## S at the (10-11)[1-210] symmetric tilt grain boundary in hcp Ru, substituting for Ru, 7.6 solute atoms per nm²
LAK + Landauer transport results
remark: the same calculation in r2SCAN missed its lab check on pure metals' clean boundaries; the solute changed the boundary's structure; may not be converged
ΔRA relative to the clean boundary: 0.503 fΩ m²
resistance-area product: 0.791 fΩ m²
electron reflection coefficient R (mean): 56.3 %
Landauer conductance per unit area: 0.7114 ×10¹⁵ S/m²

## H at the Σ3 (111)[11̄0] symmetric tilt grain boundary in bcc Mo, at interstitial sites, 2.91 atoms nm⁻² of solute
PBEsol + Landauer transport results
remark: the same calculation in r2SCAN missed its lab check on pure metals' clean boundaries
ΔRA relative to the clean boundary: 0.082 fΩ m²
resistance-area product: 0.852 fΩ m²
electron reflection coefficient R (mean): 51.6 %
Landauer conductance per unit area: 0.6057 ×10¹⁵ S/m²

## Mn at the [11̄0]-tilt Σ11 (113) symmetric grain boundary in fcc Cu, taking the place of copper atoms, 4.72 solute atoms per square nanometre
PBEsol + Landauer transport results
remark: the same calculation in r2SCAN missed its lab check on pure metals' clean boundaries; what a magnetic solute adds depends strongly on the functional; may not be converged
ΔRA relative to the clean boundary: 0.201 fΩ m²
resistance-area product: 0.266 fΩ m²
electron reflection coefficient R (mean): 23.2 %
Landauer conductance per unit area: 0.8730 ×10¹⁵ S/m²

## aluminum incorporated on ruthenium sites at the Σ9 symmetric tilt GB (plane (221), rotation axis [11̄0]) in CsCl-type RuAl, 1.25 at/nm² of solute
PBEsol + Landauer transport results
remark: the same calculation in r2SCAN missed its lab check on pure metals' clean boundaries; may not be converged
ΔRA relative to the clean boundary: 0.246 fΩ m²
resistance-area product: 1.07 fΩ m²
electron reflection coefficient R (mean): 59.5 %
Landauer conductance per unit area: 0.5583 ×10¹⁵ S/m²